First-principles data

InP, (110)-oriented film, slab thickness of about 12 Å
functional: DFT-PBE
electron affinity χ: 3.97 eV

In3GaTe4 (I-42m), (100) surface, 4.1 Å film
functional: DFT (r2SCAN)
electron affinity χ: 4.31 eV

ordered Cs₀.₅Rb₀.₅I, (11-20)-oriented film, ~11 Å thick ({110} of the parent cubic lattice)
functional: DFT-PBE
electron affinity χ: 1.79 eV

PtO₂ (P6₃mc, hexagonal), two-dimensional crystal, 1-layer slab
functional: PBE0@PBE
electron affinity χ: 4.63 eV

2H-GaSb(11-20) surface, 10.7 Å thin film
functional: DFT (LDA)
electron affinity χ: 4.07 eV
observed: GaSb (cubic, F-43m): electron affinity = 4.06 eV (300 K)

ordered LiTa₀.₅Nb₀.₅O₃(11-20) surface (R-3, rhombohedral), 7.7 Å thin film
functional: DFT-PBEsol
electron affinity χ: 4.18 eV

Bi2Sb4Se9, sheet
functional: hybrid DFT (HSE06)
electron affinity χ: 4.91 eV

ordered Ge₀.₄Si₀.₆(001) surface (C2/m, monoclinic), hydrogen-terminated film, 5.3 Å thick
functional: HSE06@PBE
electron affinity χ: 2.73 eV

HfO₂, (001)-oriented film, roughly 8 Å in thickness, outermost O sites occupied by S
functional: DFT-PBEsol
electron affinity χ: 5.02 eV

SnSb₂Te₄, antimony-site bismuth (Bi_Sb) in a sheet, sublattice concentration 1/8
functional: DFT-PBEsol
electron affinity χ: 4.31 eV

2H-SiC(10-10) surface (P6₃mc, hexagonal), hydrogen-terminated film, 8.0 Å thick
functional: rSCAN
electron affinity χ: 1.81 eV

antimonselite (Sb₂Se₃), two-dimensional crystal, 1-layer slab
functional: HSE06@PBE
electron affinity χ: 4.22 eV
observed: Sb2Se3 (Pnma): electron affinity = 4.15 eV

SrCd2Sb2 (P-3m1), (11-20) surface, 7.2 Å film
functional: DFT-PBE
electron affinity χ: 3.65 eV

LiInTe2 (P3m1), (11-20) surface, 6.8 Å film
functional: PBE+D3(BJ)
electron affinity χ: 4.14 eV

wurtzite InSb(11-20) surface, 6.9 Å thin film
functional: WC
electron affinity χ: 4.10 eV
observed: InSb (F-43m): electron affinity = 4.69 eV

Cs₂SnF₆(11-20) surface (P-3m1, trigonal), 12.6 Å thin film
functional: PBE+D3(BJ)
electron affinity χ: 2.53 eV

GaNbO₄(110) surface (C2/m, monoclinic), 10.8 Å thin film
functional: DFT-PBE
electron affinity χ: 3.89 eV

GaVC₂(10-10) surface (P6₃mc, hexagonal), 14.3 Å thin film
functional: DFT-PBE
electron affinity χ: 3.66 eV

Cd₂ZnS₂Se(100) surface (Imm2, orthorhombic), 4.1 Å thin film
functional: DFT-PBEsol
electron affinity χ: 3.72 eV

GaSe, neutral selenium vacancy (V_Se) in a sheet, biaxial strain ε∥ = +2%, cell size 36 atoms
functional: PW91
electron affinity χ: 4.71 eV

ordered Ge₀.₇₅Si₀.₂₅(10-10) surface (P6₃mc, hexagonal), hydrogen-terminated film, 3.4 Å thick
functional: PBE+D3(BJ)
electron affinity χ: 3.08 eV

BiSbSTe₂ (R3m, rhombohedral), two-dimensional crystal, 2-layer stack
functional: PBE+D3
remark: doubtful
electron affinity χ: 5.47 eV

ordered Cs₀.₅Rb₀.₅GaS₂(100) surface (C2, monoclinic), 10.6 Å thin film
functional: DFT-PBE
electron affinity χ: 2.61 eV

BiTeI, bismuth-site silicon (Si_Bi) in a sheet, doped with 8.33% silicon, biaxially strained in-plane by +0.75%
functional: hybrid DFT (HSE06)
remark: doubtful
electron affinity χ: 4.76 eV

ordered Hg₀.₂Zn₀.₈S(11-20) surface (R3m, rhombohedral), 3.8 Å thin film
functional: DFT-PBEsol
electron affinity χ: 3.74 eV

LiBiSeTe (Pmn21), (100) surface, 8.9 Å film
functional: DFT (LDA)
electron affinity χ: 4.51 eV

SrBiO₂I(100) surface (Cmcm, orthorhombic), 11.7 Å thin film
functional: DFT (r2SCAN)
electron affinity χ: 4.20 eV

ordered Sn₀.₅Si₀.₅O₂(100) surface (Pmn2₁, orthorhombic), 7.4 Å thin film
functional: DFT (r2SCAN)
electron affinity χ: 5.64 eV

anti-K2NiF4-type Ca₄P₂O(100) surface, 4.5 Å thin film
functional: PBE+D4
electron affinity χ: 1.80 eV

P-AuBr, two-dimensional crystal, 2-layer stack
functional: DFT (LDA)
electron affinity χ: 3.98 eV

Cs₂Te(001) surface (Pnma, orthorhombic), 11.4 Å thin film
functional: DFT-PBEsol
electron affinity χ: 1.30 eV
observed: Cs2Te (Pnma): electron affinity = 0.2 eV

Ta2AsP (Imm2), (010) surface, 3.4 Å film
functional: DFT-PBE
electron affinity χ: 4.74 eV